trigonal CdZnSSe (P3m1) by LDA -> directionally averaged hole effective mass (harmonic mean) 0.261 m₀
monoclinic Ni2Pt2GeSi3 (Pm) by PBE -> a 5.443 angstrom, length of lattice vector b 3.541 angstrom, c-axis lattice parameter 5.928 angstrom, density ρ 9.657 g/cm3, average nearest-neighbor distance 2.379 angstrom, conventional-cell β 90.21 deg
tetragonal Mn2PtPd5 (P4/mmm) by LDA -> total magnetic moment per atom 1.05 Bohr magnetons per atom
tetragonal ZrTiN2 (P4/mmm), +1% [001] uniaxial strain, lateral dimensions fixed by PET-OMat-S (machine-learned potential) (remark: without LO-TO splitting) -> highest optical phonon frequency at Γ 533 cm-1
tetragonal CuSnO2 (I4mm) by PBE (remark: doubtful) -> highest spin moment of any atom 0.131 Bohr magnetons
rhombohedral InGaNAs (R3m) by optB88-vdW -> electronic DOS in a window of about ±0.2 eV centered on the Fermi energy 0.301 states/eV per atom
PbSiCTe (R3m) by revTPSS (remark: doubtful: the gap is so narrow that the bands may be inverted) -> directionally averaged hole effective mass (harmonic mean) 0.333 m₀
trigonal Mg8S5Se3 (P3m1) by PBE+D3(BJ) -> CBM effective mass 0.24 m₀
tausonite (SrTiO3), under uniaxial strain of +1% in the [001] direction by PBE -> energy relative to the unstrained structure 0.877 meV atom⁻¹, uniaxial stress σ (positive in tension) 2.550 GPa
monoclinic Pt7NiGeSi7 (Pm), +2.4% [010] uniaxial strain, lateral dimensions fixed by PBE -> calculated band gap 0.00 eV
orthorhombic CdZnO2 (Pmc2_1), under uniaxial strain of +1% in the [100] direction by PBE -> energy relative to the unstrained structure 0.336 meV atom⁻¹, uniaxial stress σ (positive in tension) 0.821 GPa
GeSi3 (C2/m) by HSE06@PBE -> calculated minimum direct band gap 1.435 eV